First-principles data

r²SCAN gives SrY2In2 (P4/mbm) a N(EF) of 0.75 per eV per atom.

r2SCAN+rVV10 predicts that SnGe2Br6 (P-3m1) has an enthalpy of formation of -0.61 eV/atom.

r²SCAN predicts that BaMg10Al2 (Fmmm) has a ρλ along the worst axis of 25.8 ×10⁻¹⁶ Ω m².

r²SCAN predicts that Ca2MgNi4P3 (P-4m2) has an enthalpy of formation of -0.76 eV/atom.

r²SCAN predicts that IrCu5Ga2 (Pbam) has a N(EF) of 0.31 per eV per atom.

r²SCAN gives Y2Pt3Ga5 (Cmc21) a nearest-neighbour bond length d(Pt–Ga) of 2.53 Å, a nearest-neighbour bond length d(Y–Pt) of 2.85 Å and a nearest-neighbour bond length d(Y–Ga) of 2.98 Å.

r²SCAN gives Au2Zn3 (P-3m1) a wavelength of the reflectance dip of 660 nm and a dip reflectance of 60 %.

r²SCAN predicts that FeCo2Pt9 (P4/mmm) has an average Bader volume of Fe of 9.4 Å^3, an average Bader volume of Co of 9.8 Å^3 and an average Bader volume of Pt of 16.2 Å^3.

r2SCAN+U predicts that TlBe2MoF8 (R-3) has a hull distance of 7 meV per atom, a mass density of 4.65 g/cm3 and a formation enthalpy with spin-orbit coupling of -3.005 eV/atom.

r2SCAN+rVV10 gives K3CePu3Se8 (R-3m) a transport spin polarization Pt of 100 %.

r²SCAN predicts that CrFe6Al5 (Cmmm) has an EFG tensor eigenvalue Vzz for Cr of 3.74 ×10²¹ V/m², an asymmetry parameter η of the Cr EFG tensor of 0.55, an absolute value of eQV_zz/h at the chromium nucleus of 13.6 MHz and a highest pure quadrupole resonance frequency of chromium of 7.12 MHz.

r²SCAN gives Zr2PdGa3 (Cm) a Re(ε) at 633 nm of 4.3 and an Im(ε) at 633 nm of 18.

r²SCAN gives Mg2TiGeN4 (Pmn21) an effective mass of holes in the c direction of 1.2 m_0, a hole effective mass along a of 1.9 m_0 and an effective hole mass parallel to b of 2.7 m_0.

r2SCAN+rVV10 predicts that C6H7IO3 (P21) has a stiffness matrix element C11 of 30.2 GPa, a stiffness matrix element C12 of 9.8 GPa, a stiffness matrix element C13 of 7.1 GPa, a stiffness matrix element C22 of 20.1 GPa, a stiffness matrix element C23 of 3.5 GPa and a stiffness matrix element C33 of 54.1 GPa.

r²SCAN predicts that Ag2ScO4 (C2/c) has an average Bader volume of Ag of 13.7 Å^3, an average Bader volume of Sc of 8.6 Å^3 and an average Bader volume of O of 11.2 Å^3.

r²SCAN predicts that K2NiF4-type Ba2RuO4 has a net magnetization of 0.29 μB/atom.